Crystal, Case, Method, Remark, Shortest cell edge in the pseudocubic setting [angstrom], Intermediate edge length of the pseudocubic cell [angstrom], "max(apc, bpc, cpc) [angstrom]"
"tetragonal (P42/nmc) phase of ZrO2 doped with Y on 6.25% of cation sites, with 1.56% of the O sites vacant for charge compensation", "lattice-matched to the polar phase's (111) plane under +2% biaxial strain, own minimum-energy orientation, cation disorder from a single Zr30Y2O63 SQS", r²SCAN, "not checked against measurements; the tetragonal cell is distorted, and is tetragonal only on average", 5.143, 5.147, 5.267
"monoclinic (P21/c) HfO2 with Al on 6.25% of the cation sites, Si on 3.12% of the cation sites and compensating vacancies on 1.56% of the O sites", "stress-free, one quasi-random Hf29Al2SiO63 cell", HSE06, not checked against measurements, 5.113, 5.117, 5.318
"tetragonal (P42/nmc) phase of ZrO2 doped with Al on 6.25% of cation sites, with 1.56% of the O sites vacant for charge compensation", "lattice-matched to the polar phase's (111) plane under +2% biaxial strain, own minimum-energy orientation, cation disorder from a single Zr30Al2O63 SQS", LDA, "not checked against measurements; the tetragonal cell is distorted, and is tetragonal only on average", 5.050, 5.051, 5.161
"tetragonal ZrO2:Ge (P42/nmc, Ge at 6.25% of cations)", "lattice-matched to the polar phase's (111) plane under +1% biaxial strain, own minimum-energy orientation, cation disorder from a single Zr30Ge2O64 SQS", PBEsol, not checked against measurements, 5.068, 5.084, 5.212
monoclinic (P21/c) ZrO2 with Ba on 3.12% of the cation sites and Ta on 6.25% of the cation sites, "stress-free, one quasi-random Zr29Ta2BaO64 cell", r²SCAN, not checked against measurements, 5.167, 5.242, 5.326
monoclinic (P21/c) HfO2 with Ba on 6.25% of the cation sites and compensating vacancies on 3.12% of the O sites, "stress-free, one quasi-random Hf30Ba2O62 cell", PBEsol, not checked against measurements, 5.142, 5.142, 5.361
"ZrO2 with the monoclinic P21/c structure, Sm acceptors on 12.5% of the cation sublattice, O-site vacancies (3.12%) providing charge compensation", "σ = 0, single SQS configuration, Zr28Sm4O62", r2SCAN+rVV10, not checked against measurements, 5.189, 5.257, 5.338
monoclinic (P21/c) Hf0.5Zr0.5O2, "clamped to the polar phase's (111) plane at +2% biaxial strain, in its own lowest orientation, one quasi-random Hf16Zr16O64 cell", LDA, not checked against measurements, 4.903, 5.056, 5.281
antipolar Pbca phase of Hf0.5Zr0.5O2 with 6.25% Ge substitution on the cation sublattice, "lattice-matched to the polar phase's (001) plane under +2% biaxial strain, own minimum-energy orientation, cation disorder from a single Hf15Zr15Ge2O64 SQS", PBEsol, not checked against measurements, 4.906, 5.115, 5.372
antipolar orthorhombic (Pbca) ZrO2 with Gd on 3.12% of the cation sites and F on 1.56% of the anion sites, "stress-free, one quasi-random Zr31GdO63F cell", r²SCAN, not checked against measurements, 5.057, 5.113, 5.279
C-doped Pbcn Hf0.5Zr0.5O2 (6.25 cat.% C), "σ = 0, single SQS configuration, Hf15Zr15C2O64", r²SCAN, not checked against measurements, 4.896, 5.246, 5.774
monoclinic (P21/c) ZrO2 with In on 6.25% of the cation sites and compensating vacancies on 1.56% of the O sites, "clamped to the polar phase's (111) plane at +2% biaxial strain, in its own lowest orientation, one quasi-random Zr30In2O63 cell", r²SCAN, not checked against measurements, 4.997, 5.167, 5.347
antipolar orthorhombic Pbca Hf0.5Zr0.5O2 with a calcium cation fraction of 3.12% and a compensating oxygen-vacancy concentration of 1.56% of O sites, "lattice-matched to the polar phase's (001) plane under +2% biaxial strain, own minimum-energy orientation, cation disorder from a single Zr16Hf15CaO63 SQS", r2SCAN+rVV10, not checked against measurements, 4.947, 5.146, 5.358
tetragonal (P42/nmc) HfO2 with N on 3.12% of the anion sites and compensating vacancies on 1.56% of the O sites, "stress-free, Hf32O61N2 cell", PBEsol, "not checked against measurements; the tetragonal cell is distorted, and is tetragonal only on average; the atoms moved further after the cell was relaxed, which leaves some stress", 5.050, 5.053, 5.145
t-ZrO2 (space group P42/nmc) co-doped with 12.5% Gd and 6.25% Ce on cation sites plus 3.12% compensating V_O per O site, "σ = 0, single SQS configuration, Zr26Gd4Ce2O62", HSE06, "not checked against measurements; the tetragonal cell is distorted, and is tetragonal only on average", 5.160, 5.165, 5.220
antipolar orthorhombic Pbca ZrO2 with a gadolinium cation fraction of 6.25% and a compensating oxygen-vacancy concentration of 1.56% of O sites, "lattice-matched to the polar phase's (001) plane under +3% biaxial strain, own minimum-energy orientation, cation disorder from a single Zr30Gd2O63 SQS", r2SCAN+rVV10, not checked against measurements, 4.931, 5.240, 5.435